{"formula": "HfNF", "sg": "P21/c", "xc": "r²SCAN", "net moment [μB per atom]": 0.00}